{"compound": "Cu at a Si site of the [001] Σ5 (210) symmetric tilt grain boundary in C1 (CaF2-type) NiSi2", "system": "solute swapped for a Si atom 2.0 Å from the plane of the boundary, one per 1.30 nm² of boundary area", "method": "DFT (r2SCAN)", "remark": "not checked against measurements", "bulk-to-segregation-site energy difference for the solute, substitutional in bulk NiSi2 as reference (negative = exothermic segregation) [eV]": 0.30}